DFT results

Si(100) 2×1 with each dimer OH-capped on one atom and H-capped on the other, the OH-capped atoms all on the same side of the row, etch step (*Si)2(*SiH)Si(OH) + HF(g) + H2O(g) → (*Si)(*SiH)SiF(OH) + *SiH + H2O(g) (HF breaking the Si-Si back bond, with H2O as the proton's relay), 1.18 nm^2 surface supercell / r2SCAN+rVV10 / length of the new Si-F bond in the product 1.62 Å / length of the new Si-H bond in the product 1.49 Å
OH-terminated a-SiO2, 4.1 OH/nm², etch step (*O)2SiF2 + HF(g) → (*O)SiF3 + *OH (HF breaking the Si-O back bond), one Si at the site coordinated before the step to F at 1.58 and 1.58 Å and O at 1.59 and 1.61 Å, 1.45 nm² simulation cell / r2SCAN+rVV10 (remark: one patch of a glass that a learned potential made; one site of one small amorphous model; the surface is metastable, as it has a lower form) / length of the new Si-F bond in the product 1.58 Å / length of the new O-H bond in the product 0.96 Å